r²SCAN gives Cr2C (space group #62) a formation energy of 0.0 eV/atom.
r²SCAN predicts that AlPd3Y3 (space group #63) has a formation energy of -0.9 eV/atom.
r²SCAN gives MgAgAs-type PdYbSb a formation energy of -1.0 eV/atom.
r²SCAN predicts that Zn17Ce2 (space group #166) has a formation energy of -0.3 eV/atom.
r2SCAN+rVV10 predicts that Bi2MgScBa (space group #119) has a formation energy of -0.8 eV/atom.
r2SCAN+rVV10 predicts that HfRb2Br4Cl2 (space group #12) has a formation energy of -2.0 eV/atom.
r2SCAN+rVV10 predicts that Ga2CuSe3Br (space group #8) has a formation energy of -0.7 eV/atom.
r2SCAN+rVV10 gives C20H36N6NiS2 (space group #2) a formation energy of -0.1 eV/atom.